DFT results

Formula  Case  Functional  Remark  Solute segregation energy to the lowest-energy site from a substitutional site in bulk Mo (negative if bound) [eV]
Bi at the [11̄0] Σ19 (116) symmetric tilt grain boundary in bcc Mo  solute concentration at the boundary of 1 atom/0.61 nm²  r2SCAN meta-GGA  this method missed its lab check  -2.05